Crystal & Theory & Remark & Hopping diffusion barrier E$_{hop}$ along the lowest-barrier direction [eV] \\
\hline
a single Rh adatom on one layer of pseudomorphic Rh on Cu(111) & DFT (PBEsol) & not checked against measurements; the added element's arrangement is assumed & 0.079 \\
a single Cu adatom on one layer of pseudomorphic Nb on W(110) & r2SCAN+rVV10 & not checked against measurements; the added element's arrangement is assumed & 0.247 \\